DFT results

SnSi3O8 (Pmm2, no. 25), +1% uniaxial strain parallel to [001]
functional: GGA-PBE
lattice parameter a: 6.195 Å
cell length b: 6.204 Å
cell parameter along the c axis: 5.740 Å
mass density: 4.983 g/cm^3
mean NN distance: 1.819 Å
min. Si–1NN distance: 1.718 Å

AlB3N4 (Imm2, no. 44)
functional: r2SCAN+D3(BJ)
lattice parameter a: 2.622 Å
cell length b: 27.46 Å
cell parameter along the c axis: 4.470 Å
mass density: 2.383 g/cm^3
mean NN distance: 1.495 Å

SrSc2NbO6 (R32, no. 155), under 6 GPa pressure
functional: GGA-PBEsol
lattice parameter a: 5.575 Å
cell parameter along the c axis: 13.33 Å
mass density: 5.087 g/cm^3
mean NN distance: 1.992 Å
min. Sc–1NN distance: 1.973 Å
maximum first-shell Sc–neighbour separation r_max: 2.171 Å

TiPd2Zn (Fm-3m, no. 225)
functional: GGA-PBEsol
lattice parameter a: 6.137 Å
mass density: 9.370 g/cm^3
mean NN distance: 2.658 Å

InGa3Sb4 (Amm2, no. 38), under 2 GPa pressure
functional: r²SCAN
lattice parameter a: 4.359 Å
cell length b: 8.726 Å
cell parameter along the c axis: 12.33 Å
mass density: 5.742 g/cm^3
mean NN distance: 2.646 Å
min. In–1NN distance: 2.742 Å

ZrNbC2 (R-3m, no. 166), +0.75% uniaxial strain parallel to [0001]
functional: GGA-PBE
lattice parameter a: 3.229 Å
cell parameter along the c axis: 16.04 Å
mass density: 7.158 g/cm^3
mean NN distance: 2.277 Å
min. C–1NN distance: 2.259 Å
maximum first-shell C–neighbour separation r_max: 2.331 Å

Zn2CdHgSe4 (P-42m, no. 111)
functional: GGA-PBE
lattice parameter a: 5.945 Å
cell parameter along the c axis: 6.044 Å
mass density: 5.905 g/cm^3
mean NN distance: 2.547 Å

Pd2GeBi (Cm, no. 8), under 7.5 GPa pressure
functional: GGA-PBE
lattice parameter a: 6.876 Å
cell length b: 8.341 Å
cell parameter along the c axis: 5.346 Å
mass density: 11.25 g/cm^3
mean NN distance: 2.688 Å
min. Ge–1NN distance: 2.623 Å